{"compound": "CuAl3PN5", "space_group": "C2221", "method": "r2SCAN+rVV10", "bulk modulus B_0 [GPa]": 221}
{"compound": "VYO3", "space_group": "No. 62", "method": "r2SCAN meta-GGA", "bulk modulus B_0 [GPa]": 199}